DFT results

When a H–Si defect pair (H_i–Si_Hf) in HfO2 (hafnium oxide) (Pca21) (charge 0, spin 1/2, about C1 symmetry, nucleus: O with 1 Si at 1.64 Å and 2 Hf at 2.19 to 2.21 Å, 1.64 Å from the atom with the most spin) is calculated with HSE (remark: this charge is never the stable one; the electron may be partly the host's own; the sign means little, as η is near 1), the quadrupole coupling eQVzz/h of ¹⁷O is -3.00 MHz and the field-gradient asymmetry η is 1.